Simulation summary

SnNi4U in F-43m, #216, neutral Ni-on-Sn antisite defect, pure-element reservoirs, 24-atom supercell; PBEsol; formation energy: -0.8 eV
W27TaTi8 in P3m1, #156; optB88-vdW; DOS near E_F (about ±0.4 eV): 0.746 states/eV per atom